With PBEsol + dilute-defect thermodynamics, we obtain for Rh2Si [Pnma] (0.2 at.% excess Rh) (remark: the same calculation in r2SCAN missed its lab check on diffusion in compounds) an effective activation energy at 300 °C of diffusion by the Rh vacancy, formation plus migration (along a) of 3.74 eV, an effective activation energy at 300 °C of diffusion by the Si vacancy, formation plus migration (along a) of 3.48 eV, an effective activation energy at 300 °C of diffusion by the Si antisite-vacancy pair, formation plus migration (along a) of 7.31 eV, an effective activation energy at 300 °C of diffusion by the Rh interstitial, formation plus migration (along a) of 4.34 eV and an effective activation energy at 300 °C of diffusion by the Si interstitial, formation plus migration (along a) of 5.71 eV.